Computed values

Task: estimate the r2SCAN meta-GGA result for CuGdKS3 (Cmcm, no. 63).
Answer: E_form -1.45 eV/atom

Task: estimate the r2SCAN meta-GGA result for Y2RuGe (Amm2).
Answer: E_form -0.67 eV/atom

Q: What does r2SCAN meta-GGA give for BiPd9Mn2 (P4/mmm, no. 123)?
A: The E_form is -0.32 eV/atom.

Q: What does r2SCAN meta-GGA give for NiPdCu2 (P4/mmm)?
A: The E_form is 0.00 eV/atom.

Q: What does r2SCAN+rVV10 give for NbSiSe (P4/nmm)?
A: The E_form is -0.77 eV/atom.

Q: What does r2SCAN+rVV10 give for C15H14N2OS (P-1, no. 2)?
A: The E_form is -0.07 eV/atom.

Task: estimate the r2SCAN meta-GGA result for Ag2MgCa3 (P4/mmm, no. 123).
Answer: E_form -0.20 eV/atom

Q: What does r2SCAN meta-GGA give for GdHS (P-6m2, no. 187)?
A: The E_form is -1.74 eV/atom.

Task: estimate the r2SCAN+rVV10 result for CrO3 (C2/c).
Answer: E_form -1.65 eV/atom
Experimentally, CrO3 (Ama2) has a formation enthalpy of -140 kcal/mol (298 K).

Task: estimate the r2SCAN meta-GGA result for Ni4CaGeP2 (P4/mmm, no. 123).
Answer: E_form -0.64 eV/atom

Q: What does r2SCAN meta-GGA give for In3RhMgLa (Pmma, no. 51)?
A: The E_form is -0.65 eV/atom.

Q: What does r2SCAN+rVV10 give for Bi3S4 (R-3m, no. 166)?
A: The E_form is -0.32 eV/atom.